Calculated properties

WRhCo$_2$ (Amm2), neutral Rh-on-W antisite (site 1 of 2), cell size N$_{atoms}$ = 32
functional: GGA-PBEsol
average outward breathing displacement of the defect's nearest neighbours: -0.001 Å
largest displacement of a host atom: 0.022 Å

Sr$_4$GaBi (010) surface (C2/c), 14.7 Å thick layer
functional: HSE12
remark: doubtful: it includes the strain energy of another functional's geometry
surface formation energy: 0.3 J/m^2

Cs2Li3Br5 (C2/m)
functional: r²SCAN
calculated energy gap: 5.1 eV

Zn$_4$Se$_3$Te (Amm2), neutral vacancy on the Zn sublattice (next to 3 Se and 1 Te), 32-atom supercell, referenced to the pure elements
functional: r2SCAN+D3(BJ)
formation enthalpy: 3.1 eV

Cu$_2$SnP$_2$ (P-3m1)
functional: SevenNet-0 (machine-learned potential)
isotropic shear modulus μ (Hill approximation): 29.67 GPa
Hill-averaged Young's modulus: 81.60 GPa
c$_{11}$: 149.6 GPa
c$_{12}$: 88.32 GPa
c$_{13}$: 84.20 GPa
c$_{33}$: 166.5 GPa

CuIn3 (P21/m), (110) surface, 10.6 Å film
functional: optPBE-vdW
remark: doubtful: it includes the strain energy of another functional's geometry
surface formation energy: 0.5 J/m^2

Ti$_2$TaNbC$_3$ (R3m), neutral Nb self-interstitial, cell size N$_{atoms}$ = 28
functional: GGA-PBEsol
remark: doubtful: the cell, or its vacuum, may be too small for this result
density of electronic states g(E) within roughly 0.4 eV on either side of the Fermi level: 0.406 states/eV per atom

Sn$_2$Si$_5$ (C2/m), B substituting for Si (site 2 of 5), sublattice concentration 1/30
functional: HSE06
substitution energy E$_{sub}$: 1.6 eV

Li$_2$ScSbS$_4$ (P2/m)
functional: r²SCAN
calculated energy gap: 1.3 eV

Sc$_2$GaAl$_2$N$_5$ (R-3m)
functional: r²SCAN
formation energy from the elements: -1.4 eV/atom

CdSnS2 (P4/mmm)
functional: HSE06
density of electronic states g(E) within roughly 0.4 eV on either side of the Fermi level: 0.112 states/eV per atom

In3Ga2As3Sb2 (Imm2), (010) surface, 6.5 Å film
functional: HSE06
calculated energy gap: 0.2 eV